Calculated properties

r²SCAN+U gives monoclinic FeSeO3F (P2_1/c) a G of 36 GPa and a modulus of elasticity in tension of 93 GPa.

DFT (r2SCAN) gives Hf2VAl3 (R-3m) a G of 104 GPa and a modulus of elasticity in tension of 245 GPa.

r²SCAN+U predicts that rhombohedral Li2Mn2O3 (lithium manganese oxide) (R-3m) has a G of 65 GPa and a modulus of elasticity in tension of 167 GPa.

DFT (r2SCAN) gives Ta4V9 (R-3m) a G of 50 GPa and a modulus of elasticity in tension of 139 GPa.

DFT (r2SCAN) predicts that Pd4AlSi (Pnma) has a G of 46 GPa and a modulus of elasticity in tension of 127 GPa.

r²SCAN+rVV10 gives orthorhombic Sr2Zn3Ge (strontium zinc germanide) (Pmm2) a G of 29 GPa and a modulus of elasticity in tension of 73 GPa.

r²SCAN+rVV10 gives Cu2HgSnSeS3 (Cm) a G of 23 GPa and a modulus of elasticity in tension of 62 GPa.

r²SCAN+rVV10 gives RbBa2Ta3O10 (P4/mmm) a G of 34 GPa and a modulus of elasticity in tension of 91 GPa.